{"formula": "SiH₄ on the (110) surface of molybdenum", "xc": "rev-vdW-DF2", "remark": "this method missed its lab check on binding energies; some starts fell apart, so it may be short-lived", "ΔG_ads (harmonic approximation, 200 °C, 10 Pa) [eV]": -1.36, "ΔG_ads (harmonic approximation, 300 °C, 10 Pa) [eV]": -1.12, "ΔG_ads (harmonic approximation, 400 °C, 10 Pa) [eV]": -0.89}
{"formula": "CpH adsorbed on Si-terminated tetragonal MoSi2(112)", "xc": "r²SCAN+rVV10//rev-vdW-DF2", "remark": "the same calculation in rev-vdW-DF2 missed its lab check on binding energies", "ΔG_ads (harmonic approximation, 200 °C, 10 Pa) [eV]": -0.55, "ΔG_ads (harmonic approximation, 300 °C, 10 Pa) [eV]": -0.26, "ΔG_ads (harmonic approximation, 400 °C, 10 Pa) [eV]": 0.02}
{"formula": "SiHI3 adsorbed on Si/Ti-terminated C54-TiSi2(131) (axes a < b < c)", "xc": "r²SCAN+rVV10//rev-vdW-DF2", "remark": "the same calculation in rev-vdW-DF2 missed its lab check on binding energies; an adsorbate has partly split; some starts fell apart, so it may be short-lived", "ΔG_ads (harmonic approximation, 200 °C, 10 Pa) [eV]": -1.21, "ΔG_ads (harmonic approximation, 300 °C, 10 Pa) [eV]": -0.96, "ΔG_ads (harmonic approximation, 400 °C, 10 Pa) [eV]": -0.70}
{"formula": "CH₃NH₂ on the (111) surface of iridium", "xc": "RPBE//rev-vdW-DF2", "remark": "the same calculation in rev-vdW-DF2 missed its lab check on binding energies", "ΔG_ads (harmonic approximation, 200 °C, 10 Pa) [eV]": 0.55, "ΔG_ads (harmonic approximation, 300 °C, 10 Pa) [eV]": 0.80, "ΔG_ads (harmonic approximation, 400 °C, 10 Pa) [eV]": 1.05}
{"formula": "Ru(101̄1) slab with adsorbed Al(acac)(CH₃)₂", "case": "acac: acetylacetonate", "xc": "optB88-vdW//rev-vdW-DF2", "remark": "the same calculation in rev-vdW-DF2 missed its lab check on binding energies", "ΔG_ads (harmonic approximation, 200 °C, 10 Pa) [eV]": -1.29, "ΔG_ads (harmonic approximation, 300 °C, 10 Pa) [eV]": -0.95, "ΔG_ads (harmonic approximation, 400 °C, 10 Pa) [eV]": -0.60}
{"formula": "adsorbed Al(C₂H₅)₂Br on Al/Sc-terminated Al₃Sc(111)", "xc": "r²SCAN+rVV10//rev-vdW-DF2", "remark": "the same calculation in rev-vdW-DF2 missed its lab check on binding energies; some starts fell apart, so it may be short-lived", "ΔG_ads (harmonic approximation, 200 °C, 10 Pa) [eV]": -0.46, "ΔG_ads (harmonic approximation, 300 °C, 10 Pa) [eV]": -0.19, "ΔG_ads (harmonic approximation, 400 °C, 10 Pa) [eV]": 0.08}
{"formula": "SiH₄ adsorbed on Si-terminated PtSi(011) (axes b < a < c)", "xc": "r²SCAN+rVV10//rev-vdW-DF2", "remark": "the same calculation in rev-vdW-DF2 missed its lab check on binding energies", "ΔG_ads (harmonic approximation, 200 °C, 10 Pa) [eV]": 0.70, "ΔG_ads (harmonic approximation, 300 °C, 10 Pa) [eV]": 0.87, "ΔG_ads (harmonic approximation, 400 °C, 10 Pa) [eV]": 1.05}